First-principles data

the first transition state in the aqueous oxidation of the Ge-Si bond of GeH2(SiH3)-SiH3 (a cluster model of SiGe) by HO2⁻, 4 further explicit waters, etchant at 1 mol/L, multistep oxidation; at this point: Si-O forms / ωB97M-V/SMD//B3LYP-D4 / Ge–Si(leaving group) Wiberg bond index: 0.98 / IAO partial charge of the central Ge: 0.04 e / IAO charge q(Si) of the leaving atom: 0.48 e
transition state in the aqueous oxidation of the Ge-Si bond of GeH2(SiH3)-SiH3 (a cluster model of SiGe) by H2O2, no further explicit waters, etchant at 1 mol/L, one-step oxidation; at this point: Ge-O forms, Si-O forms, Ge-Si breaks and O-O breaks / ωB97M-V/SMD//B3LYP-D4 / Ge–Si(leaving group) Wiberg bond index: 0.94 / IAO partial charge of the central Ge: 0.03 e / IAO charge q(Si) of the leaving atom: 0.52 e / Ge-O Wiberg bond order (forming bond): 0.04